LuScPtB$_{3}$C$_{3}$Bi (space group R3) by r2SCAN => rigidity modulus 60 GPa, elastic modulus 154 GPa